Within DFT-r2SCAN, F on C's site next to a vacancy of Si in 4H-SiC (space group P63mc) (4H polytype, charge -3, C1 symmetry, atom: the defect's F, with 1 Si as neighbours) is found to have a single-atom spring constant k_max along the stiffest direction with all other atoms clamped of 27.7 eV/Å², a second-largest eigenvalue of the single-atom Hessian (all other atoms frozen) of 6.22 eV/Å² and an on-site force constant along the softest direction (all other atoms fixed) of 3.76 eV/Å².
The (C(O)–Si(Al)) defect complex in alpha-aluminium oxide (charge -1, C1 symmetry, atom: the defect's C, with 1 Si and 3 Al as neighbours) was studied in DFT-r2SCAN, where its single-atom spring constant k_max along the stiffest direction with all other atoms clamped equals 48.2 eV/Å², its second-largest eigenvalue of the single-atom Hessian (all other atoms frozen) equals 33.8 eV/Å² and its on-site force constant along the softest direction (all other atoms fixed) equals 17.0 eV/Å².
Within DFT-r2SCAN, a S(Si) center in zincblende SiGe (an ordered alloy, charge +2, Td symmetry, atom: the defect's S, with 4 Ge as neighbours) is found to have a single-atom spring constant k_max along the stiffest direction with all other atoms clamped of 6.10 eV/Å², a second-largest eigenvalue of the single-atom Hessian (all other atoms frozen) of 6.03 eV/Å² and an on-site force constant along the softest direction (all other atoms fixed) of 6.02 eV/Å².
Within DFT-r2SCAN, the (Au(Si)–N(Si)) defect complex in diamond cubic elemental silicon (charge 0, C3v symmetry, atom: the defect's N, with 3 Si as neighbours) (remark: the ground state's spin is unsure; another spin is lower in r2SCAN) is found to have a single-atom spring constant k_max along the stiffest direction with all other atoms clamped of 17.7 eV/Å², a second-largest eigenvalue of the single-atom Hessian (all other atoms frozen) of 17.6 eV/Å² and an on-site force constant along the softest direction (all other atoms fixed) of 5.49 eV/Å².
Within DFT-r2SCAN, C on Si's site next to interstitial H in alpha-quartz SiO2 (space group P3221) (charge +1, C1 symmetry, atom: the defect's C, with 3 O as neighbours) is found to have a single-atom spring constant k_max along the stiffest direction with all other atoms clamped of 76.7 eV/Å², a second-largest eigenvalue of the single-atom Hessian (all other atoms frozen) of 72.3 eV/Å² and an on-site force constant along the softest direction (all other atoms fixed) of 18.3 eV/Å².
The (Si(Ga)–H(i)) defect complex in CuAu-I ordered InGaAs2 (space group P-4m2, #115) (In and Ga in alternate (001) planes (the real alloy is mostly random), charge 0, Cs symmetry, atom: the defect's H, with 1 Si as neighbours) was studied in DFT-r2SCAN, where its single-atom spring constant k_max along the stiffest direction with all other atoms clamped equals 13.6 eV/Å², its second-largest eigenvalue of the single-atom Hessian (all other atoms frozen) equals 2.95 eV/Å², its on-site force constant along the softest direction (all other atoms fixed) equals 2.43 eV/Å² and its ΔZPE (H − D, harmonic approximation) equals 65 meV.
Within DFT-r2SCAN, the (V(O)–H(i)) defect complex in sinoite (disilicon dinitride oxide) (charge +1, Cs symmetry, atom: the defect's H, with 2 Si as neighbours) (remark: the H fills the vacancy) is found to have a single-atom spring constant k_max along the stiffest direction with all other atoms clamped of 8.39 eV/Å², a second-largest eigenvalue of the single-atom Hessian (all other atoms frozen) of 2.94 eV/Å², an on-site force constant along the softest direction (all other atoms fixed) of 2.68 eV/Å² and a ΔZPE (H − D, harmonic approximation) of 58 meV.
Within DFT-r2SCAN, the (B(Mg)–Na(Mg)) defect complex in periclase (magnesium monoxide) (charge 0, Cs symmetry, atom: the defect's Na, with 6 O and 1 B as neighbours) is found to have a single-atom spring constant k_max along the stiffest direction with all other atoms clamped of 13.0 eV/Å², a second-largest eigenvalue of the single-atom Hessian (all other atoms frozen) of 9.87 eV/Å² and an on-site force constant along the softest direction (all other atoms fixed) of 8.85 eV/Å².